Formula, Space group, System, Method, Remark, ⁹¹Zr isotropic hyperfine coupling constant [MHz]
monoclinic ZrO2, P21/c, "Hf on Zr's site next to interstitial O, charge -1, spin 1/2, about C1 symmetry, nucleus: Zr with 8 O at 2.07 to 2.36 Å, 2.21 Å from the atom with the most spin", r2SCAN on HSE06 geometries, this charge is never the stable one; the isotropic part is numerically unsure by about 3 MHz; the isotropic part lacks core polarization; in a test radical the isotropic part was over 25% off the all-electron value, 11.1